Calculated properties

According to r2SCAN + SOC, ThGeSe (I4/mmm) (remark: The undoped crystal's own electrons and holes change the coefficient by 10 μV/K or more up to 10²¹ per cm³ at 300 K, up to 10²¹ at 600 K and up to 10²¹ at 900 K, and the second set's often at heavier doping and lower temperature too. Those values hang on the overlap, and on giving electrons and holes the same relaxation time. r2SCAN can close a real gap) has a n<sub>i</sub> at room temperature of 4.2e+20 per cm³, a n<sub>i</sub> at 600 K of 4.8e+20 per cm³ and a n<sub>i</sub> at 900 K of 5.8e+20 per cm³.

At the HSE06 + SOC level, In<sub>3</sub>AgSe<sub>5</sub> (P1, #1) shows a n<sub>i</sub> at 900 K of 8.7e+15 per cm³.